Simulation summary

formula; space group; case; method; result
IrIn₂ (110) surface; Fm3̄m, No. 225; 4.5 Å thick layer; DFT-r2SCAN; electron work function 4.28 eV
CsKPt₂O₄ (010) surface; Amm2, No. 38; 12.7 Å thick layer; DFT-r2SCAN; D(E) averaged from about 0.2 eV below to about 0.2 eV above EF 0.522 states/eV per atom